We ran r2SCAN on double perovskite Eu₂MgIrO₆ and found that its elastic stiffness constant C46 is 4.5 GPa.
We ran r2SCAN on Gd₃OsAl₃Ge₂ (P6̄2m) and found that its Gd 5d PDOS per atom integrated over occupied states is 2.2, its DOS-weighted average of E − E_F over occupied Gd 5d states is -2.54 eV, its Gd 4f PDOS per atom integrated over occupied states is 7.0, its DOS-weighted average of E − E_F over occupied Gd 4f states is -5.09 eV, its Os 5d PDOS per atom integrated over occupied states is 7.2 and its DOS-weighted average of E − E_F over occupied Os 5d states is -2.12 eV.
When YNi₂Si (Pnma) is calculated with r2SCAN, the rigidity modulus is 59.0 GPa, the Young modulus is 155 GPa, the Poisson's ratio (μ) is 0.31, the crystal density is 6.47 g/cc, the bulk modulus B is 138 GPa and the elastic anisotropy (universal index) is 0.12.
When Cm(CO₃)F (P6̄2m) is calculated with r2SCAN, the average volume per atom is 12 A^3/atom.
We ran r²SCAN+rVV10 on La₃SbPN (P2₁/m) and found that its principal EFG component V_zz at the Sb site is 11.6 ×10²¹ V/m², its Sb quadrupolar asymmetry parameter η_Q is 0.23, its Sb NQCC (absolute value) is 152 MHz, its frequency of the uppermost Sb NQR line is 45.2 MHz, its principal EFG component V_zz at the P site is 0.69 ×10²¹ V/m² and its P quadrupolar asymmetry parameter η_Q is 0.22.
We ran r²SCAN with spin–orbit coupling on Li2CdCl4 (Imma) and found that its SOC-induced valence-band spin splitting is 0.00 meV, its spin-splitting coefficient α_VB is 0.00 eV Å, its spin-splitting energy ΔE (CB) is 0.00 meV and its spin-splitting strength α in the conduction band is 0.00 eV Å.
When Y₅ZnBi₂ (Pnma) is calculated with r²SCAN+rVV10, the Y 4d PDOS per atom integrated over occupied states is 2.1, the DOS-weighted average of E − E_F over occupied Y 4d states is -1.61 eV, the Zn 3d PDOS per atom integrated over occupied states is 9.9, the DOS-weighted average of E − E_F over occupied Zn 3d states is -7.00 eV, the Bi 6s PDOS per atom integrated over occupied states is 1.6 and the DOS-weighted average of E − E_F over occupied Bi 6s states is -11.39 eV.
We ran r2SCAN on Mg₃Ga₂Sn (P4/mmm) and found that its principal EFG component V_zz at the Ga site is -3.15 ×10²¹ V/m², its Ga quadrupolar asymmetry parameter η_Q is 0.00, its Ga NQCC (absolute value) is 13.0 MHz, its frequency of the uppermost Ga NQR line is 6.50 MHz, its principal EFG component V_zz at the Sn site is -8.21 ×10²¹ V/m² and its Sn quadrupolar asymmetry parameter η_Q is 0.00.
We ran r2SCAN on La2Ag3Al5 (Ibam) and found that its unscreened Drude plasma energy is 3.76 eV, its unscreened plasma energy (minimum over polarisation directions) is 3.42 eV, its ħω of the lowest plasmon is 12.56 eV, its solar absorptance α_s (opaque) is 42 %, its visible light transmittance of a 10 nm film is 25 % and its width of the hyperbolic region is 0.00 eV.
When CaInSn₄ (Cmmm) is calculated with r2SCAN, the smallest tin–tin separation d_min is 3.01 Å, the nearest-neighbour In–Sn distance is 3.29 Å and the nearest-neighbour Ca–Sn distance is 3.37 Å.
We ran r²SCAN+rVV10 on C₁₂H₂₆Br₂CaN₆O₈ (P1̄) and found that its nearest-neighbour Ca–O distance is 2.29 Å and its nearest-neighbour H–Br distance is 2.33 Å.
We ran r2SCAN on Th₂Pt₃CuAl₄ (P4̄m2) and found that its Cu NQCC (absolute value) is 7.14 MHz and its frequency of the uppermost Cu NQR line is 3.57 MHz.
When ThRh₂Si₂ (I4/mmm) is calculated with r2SCAN, the partial DOS of Th 6d states at E_F per eV and Th atom is 0.62, the partial DOS of Th 5f states at E_F per eV and Th atom is 0.23, the partial DOS of Rh 4d states at E_F per eV and Rh atom is 0.60 and the partial DOS of Si 3p states at E_F per eV and Si atom is 0.24.
When Au₂BiSb (Pmmn) is calculated with r²SCAN+rVV10, the Au 5d PDOS per atom integrated over occupied states is 9.6, the DOS-weighted average of E − E_F over occupied Au 5d states is -5.10 eV, the Bi 6s PDOS per atom integrated over occupied states is 1.9, the DOS-weighted average of E − E_F over occupied Bi 6s states is -11.13 eV, the Bi 6p PDOS per atom integrated over occupied states is 3.2 and the DOS-weighted average of E − E_F over occupied Bi 6p states is -3.36 eV.
When the Mössbauer signal from 155Gd nuclei in GdZnInSe₃ (Cmcm) is calculated with r²SCAN+rVV10, the Gd IS (vs. SmPd₃ source) is 0.52 mm/s, the Gd Mössbauer quadrupole coupling constant e²qQ is 2.43 mm/s, the principal EFG component V_zz at the Gd site is 5.52 ×10²¹ V/m² and the Gd quadrupolar asymmetry parameter η_Q is 0.12.
We ran r2SCAN on ScNiAl₃ (P2₁/m) and found that its ⟨q_Bader⟩(Sc) is 1.46 e, its ⟨q_Bader⟩(Ni) is -3.78 e and its ⟨q_Bader⟩(Al) is 0.77 e.